LaGe2BiO6 [R-3m] was studied in LDA, where its effective mass of electrons equals 0.59 m0.
elemental nitrogen [P6_3/mmc] ((0001) plane strained biaxially by +2%) was studied in PBEsol+D3, where its effective mass of electrons equals 1.88 m0.
Within r²SCAN, PbInScCl6 [P312] (in the ScInPbBr6 lattice) is found to have an effective mass of electrons of 3.37 m0.
Sc2S2Te [I4/mmm] was studied in r²SCAN (remark: doubtful), where its effective mass of electrons equals 0.29 m0.
Within r²SCAN+D3(BJ), silicon ditelluride [I4/mcm] (remark: doubtful: the gap is so narrow that the bands may be inverted) is found to have an effective mass of electrons of 0.37 m0.
Within MS2, GeSi5 [P2/c] (remark: doubtful) is found to have an effective mass of electrons of 0.33 m0.
C22H24O4 [P-1] was studied in rVV10 (remark: doubtful: the cell isn't fully relaxed), where its effective mass of electrons equals 3.16 m0.
Within rev-vdW-DF2, La2CI2 [P-3m1] (remark: doubtful: the gap is so narrow that the bands may be inverted) is found to have an effective mass of electrons of 0.48 m0.
alpha-perfluoromethane (8 GPa) was studied in PBEsol+D3(BJ), where its effective mass of electrons equals 0.80 m0.
Al4GaAsSb4 [Imm2] was studied in r²SCAN, where its effective mass of electrons equals 0.12 m0.
Within GGA-PBEsol, 9R perovskite barium metasilicate ((0001) plane strained biaxially by +1.5%) is found to have an effective mass of electrons of 0.40 m0.
Pt2HfSe6 [C2/m] was studied in mTASK, where its effective mass of electrons equals 0.73 m0.
Within r²SCAN+D3(BJ), Sb4S2TeSeCl4 [Cm] is found to have an effective mass of electrons of 0.50 m0.
SiC [P3m1] was studied in r²SCAN, where its effective mass of electrons equals 0.35 m0. In experiments on SiC (α, wurtzite, P63mc), the electron mass is 0.6 m_e.
SrO [Pm-3m] was studied in AK13, where its effective mass of electrons equals 0.61 m0. When SrO (Fm-3m) is measured, the electron mass is 0.77 m_e (polaron, Hall mobility).
MnK2GeF6 [R-3] was studied in GGA-PBEsol (remark: doubtful: two programs disagree under PBEsol), where its effective mass of electrons equals 1.81 m0.